Compound  Space group  System  Theory  Result
Nb2S4Se2W  Cm, No. 8  -  HSE06+D3(BJ)  theoretical band gap 0.00 eV
Sc2Mn2CSi2  I4/mmm  neutral Sc interstitial, 35-atom cell  SOGGA11  density of states within about 0.4 eV of the Fermi level 0.854 states/eV per atom; spin polarisation near the Fermi level -2.82 %; largest spin moment on one atom 0.546 μB
ordered Hf0.5Zr1.5Pt2AlBi  C2, No. 5  -  PET-MAD-S 1.6 (machine-learned potential)  formation energy -0.99 eV/atom
CdCl6CsV  P312, No. 149  neutral Cl_i center, calculated in a cell of 27 atoms  r2SCAN+D3(BJ)  net spin moment of the cell 5 μB; largest spin moment on one atom 1.748 μB